PBEsol+SOC gives CdSn (Pm-3m) a density of states within about 0.2 eV of the Fermi energy of 0.487 states/eV per atom and a mean Fermi velocity ⟨vF⟩ of 11.79 10⁵ m/s.

TM gives MgRhZn (P-62m) a density of states within about 0.2 eV of the Fermi energy of 0.361 states/eV per atom.

DFT (PBEsol) gives SrIrZn2 (R3m) (-1.5% (0001) biaxial strain) a density of states within about 0.2 eV of the Fermi energy of 0.458 states/eV per atom, a mean Fermi velocity ⟨vF⟩ of 4.162 10⁵ m/s, an energy relative to the unstrained structure of 7.045 meV per atom and an average in-plane normal stress (+ tensile, − compressive) of -3.484 GPa.

DFT-LDA predicts that PdAuIn2 (P-3m1) (+3% (0001) biaxial strain) has a density of states within about 0.2 eV of the Fermi energy of 0.418 states/eV per atom, a mean Fermi velocity ⟨vF⟩ of 9.255 10⁵ m/s, an energy relative to the unstrained structure of 18.42 meV per atom and an average in-plane normal stress (+ tensile, − compressive) of 4.726 GPa.

HSE06+D3(BJ) predicts that As5P3 (P3m1) has a density of states within about 0.2 eV of the Fermi energy of 0.121 states/eV per atom.

r2SCAN meta-GGA gives MgScIrCu (F-43m) a density of states within about 0.2 eV of the Fermi energy of 0.507 states/eV per atom, a mean Fermi velocity ⟨vF⟩ of 5.331 10⁵ m/s, a G_Hill of 43.37 GPa, a Young's modulus E in the Hill approximation of 116.6 GPa, a C11 of 155.1 GPa and a C12 of 109.7 GPa.

DFT-LDA gives CdTlF6 (R-3) a density of states within about 0.2 eV of the Fermi energy of 0.492 states/eV per atom.

HSE06 hybrid DFT gives WTiV2C4 (Pmm2) a density of states within about 0.2 eV of the Fermi energy of 0.277 states/eV per atom.